Formula, Symmetry, System, Method, Remark, Formation energy per atom [eV/atom], experimental value
Ag4AlGa3Se8, #1, -, DFT (LDA), doubtful: it includes the strain energy of another functional's geometry, -0.42, -
LiZn7Ag6, #38, -, DFT (PBEsol), doubtful: it relaxed to a cell whose proportions differ from the given one's by over 8%, -0.10, -
Ta8V, #139, -, PET-OMat-S (machine-learned potential), -, 0.02, -
Na4Cd4As3P, #215, -, hybrid DFT (HSE06), -, -0.41, -
Ti2CuH2, #139, -, DFT (PBEsol), -, -0.36, -
Zr2PbO2, #139, -, MS0, doubtful: it includes the strain energy of another functional's geometry, -2.26, -
KCa2BiO5, Immm, -, DFT (PBEsol), -, -2.01, -
MnNiS4, Imma, -, PET-OMat-S (machine-learned potential), not the ground state, -0.39, -
Rh2Ni3, #166, -, DFT (PBEsol), -, 0.08, -
Au8Zn2Sn, #12, -, vdW-DF-cx, doubtful: it includes the strain energy of another functional's geometry, -0.11, -
Fe3Co7, P-6m2, -, r2SCAN+rVV10, doubtful: it includes the strain energy of another functional's geometry, 0.06, -
Y4Zn3Ga, #166, -, r2SCAN+SOC, doubtful: it includes the strain energy of another functional's geometry, -0.48, -
CdPbAsP, #9, -, r2SCAN+rVV10, doubtful: it includes the strain energy of another functional's geometry, 0.01, -
Sn2PtS6, #12, "ultrathin sheet, 1L", r2SCAN+rVV10, doubtful: it includes the strain energy of another functional's geometry, -0.52, -
In3GaAs2Sb2, #12, -, hybrid DFT (HSE06), doubtful: it includes the strain energy of another functional's geometry, -0.02, -
BaSrTl4S4, #10, -, r2SCAN+rVV10+SOC, -, -1.23, -
Ba2AuP, #160, -, DFT (r2SCAN), -, -1.03, -
WMoS3Te, #8, "ultrathin sheet, 1L", rev-vdW-DF2, -, -0.69, -
MoW3Pt8, #71, -, DFT (PBEsol), -, -0.18, -
calcium chromate, #74, -, hybrid DFT (HSE06), -, -2.16, "CaCrO4 (tetragonal, I41/amd): formation enthalpy = -1379 kJ/mol"
TlIn3Ga4C6, Pm, -, PET-MAD-S 1.6 (machine-learned potential), -, 0.82, -
Sr2TaN3, #15, -, DFT (PBEsol), -, -1.25, -
Cs3KHf4Te8, #160, -, DFT (PBEsol), -, -0.87, -
Ni2CuAl3, #123, -, DFT (LDA), doubtful: it includes the strain energy of another functional's geometry, -0.55, -
Hf4NbMoN6, #38, -, hybrid DFT (HSE06), -, -1.42, -
Hf4GeSi, #97, -, DFT (PBEsol), -, -0.75, -
PbMn2I6, #12, -, MS0, doubtful: it includes the strain energy of another functional's geometry, -0.76, -
CuAg3Zn2Sn2S8, #1, -, DFT (LDA), doubtful: it includes the strain energy of another functional's geometry, -0.42, -
Ti5VPb2O, Cm, -, DFT (r2SCAN), -, -0.71, -
Ca3Ir2B, #15, -, MACE-MPA-0 (machine-learned potential), -, -0.44, -
Fe5Co7, #156, -, hybrid DFT (HSE06), doubtful, -0.01, -
CoGa2, #63, -, DFT (PBEsol), -, -0.27, -